DFT results

Ba2AuGa (space group P21/m); r²SCAN; hyperbolic bandwidth: 0.00 eV; mean imaginary dielectric constant ε₂ due to interband transitions at wavelengths of 800 to 2500 nm: 28
Ca3LaPd2 (space group Pmc21); r²SCAN; hyperbolic bandwidth: 0.00 eV; mean imaginary dielectric constant ε₂ due to interband transitions at wavelengths of 800 to 2500 nm: 38
Sc6CP2S3 (space group C2/m); r²SCAN; hyperbolic bandwidth: 0.00 eV; mean imaginary dielectric constant ε₂ due to interband transitions at wavelengths of 800 to 2500 nm: 3.1
orthorhombic Mg$_2$Ga (space group Cmcm); r²SCAN; hyperbolic bandwidth: 0.00 eV; mean imaginary dielectric constant ε₂ due to interband transitions at wavelengths of 800 to 2500 nm: 66
La4As3Se (space group Pmmm); r2SCAN+rVV10; hyperbolic bandwidth: 0.00 eV; mean imaginary dielectric constant ε₂ due to interband transitions at wavelengths of 800 to 2500 nm: 0.81
orthorhombic YAu$_2$Zn (space group Pnma); r²SCAN; hyperbolic bandwidth: 0.00 eV; mean imaginary dielectric constant ε₂ due to interband transitions at wavelengths of 800 to 2500 nm: 40
trigonal HfPd$_3$Al$_2$ (space group P-3m1); r²SCAN; hyperbolic bandwidth: 0.00 eV; mean imaginary dielectric constant ε₂ due to interband transitions at wavelengths of 800 to 2500 nm: 32
hexagonal Ti$_2$PdAuAl$_2$ (space group P-6m2); r²SCAN; hyperbolic bandwidth: 0.00 eV; mean imaginary dielectric constant ε₂ due to interband transitions at wavelengths of 800 to 2500 nm: 30
tetragonal NbMnAu$_2$ (space group P4/mmm); r²SCAN; hyperbolic bandwidth: 0.00 eV; mean imaginary dielectric constant ε₂ due to interband transitions at wavelengths of 800 to 2500 nm: 42
tetragonal LaMg$_8$Zn$_4$ (space group I4/mmm); r²SCAN; hyperbolic bandwidth: 0.00 eV; mean imaginary dielectric constant ε₂ due to interband transitions at wavelengths of 800 to 2500 nm: 60
tetragonal LaIn$_2$Ga (space group P4/mmm); r²SCAN; hyperbolic bandwidth: 0.00 eV; mean imaginary dielectric constant ε₂ due to interband transitions at wavelengths of 800 to 2500 nm: 37
orthorhombic Hf$_2$NiPt (space group Amm2); r²SCAN; hyperbolic bandwidth: 0.00 eV; mean imaginary dielectric constant ε₂ due to interband transitions at wavelengths of 800 to 2500 nm: 43